Calculated properties

At the binary-encounter-Bethe (BEB) theory on Hartree-Fock orbitals with an ωB97M-V threshold level, gaseous CaMe2 (name: dimethylcalcium) (remark: not checked against measurements) shows an ionization rate constant K_iz for Maxwellian electrons at T_e = 2 eV of 1e-15 m³/s, an ionization rate constant K_iz for Maxwellian electrons at T_e = 3 eV of 5.6e-15 m³/s, an ionization rate constant K_iz for Maxwellian electrons at T_e = 5 eV of 2.6e-14 m³/s and an ionization rate constant K_iz for Maxwellian electrons at T_e = 10 eV of 1e-13 m³/s.

According to binary-encounter-Bethe (BEB) theory on Hartree-Fock orbitals with an ωB97M-V threshold, gaseous RuI2 (name: ruthenium diiodide) (remark: not checked against measurements; its ionization threshold is unsure; Hartree-Fock's electronic state may differ from DFT's) has an ionization rate constant K_iz for Maxwellian electrons at T_e = 2 eV of 7.7e-16 m³/s, an ionization rate constant K_iz for Maxwellian electrons at T_e = 3 eV of 5.6e-15 m³/s, an ionization rate constant K_iz for Maxwellian electrons at T_e = 5 eV of 3.1e-14 m³/s and an ionization rate constant K_iz for Maxwellian electrons at T_e = 10 eV of 1.3e-13 m³/s.

According to binary-encounter-Bethe (BEB) theory on Hartree-Fock orbitals with an ωB97M-V threshold, gaseous TiBr2 (name: titanium dibromide) (remark: not checked against measurements; Hartree-Fock's electronic state may differ from DFT's) has an ionization rate constant K_iz for Maxwellian electrons at T_e = 2 eV of 4.2e-16 m³/s, an ionization rate constant K_iz for Maxwellian electrons at T_e = 3 eV of 3.4e-15 m³/s, an ionization rate constant K_iz for Maxwellian electrons at T_e = 5 eV of 2.1e-14 m³/s and an ionization rate constant K_iz for Maxwellian electrons at T_e = 10 eV of 9.6e-14 m³/s.

According to binary-encounter-Bethe (BEB) theory on Hartree-Fock orbitals with an ωB97M-V threshold, gaseous MoClBr2 (name: dibromochloromolybdenum) (remark: not checked against measurements; Hartree-Fock's electronic state may differ from DFT's) has an ionization rate constant K_iz for Maxwellian electrons at T_e = 2 eV of 3.4e-16 m³/s, an ionization rate constant K_iz for Maxwellian electrons at T_e = 3 eV of 3e-15 m³/s, an ionization rate constant K_iz for Maxwellian electrons at T_e = 5 eV of 2.1e-14 m³/s and an ionization rate constant K_iz for Maxwellian electrons at T_e = 10 eV of 1.1e-13 m³/s.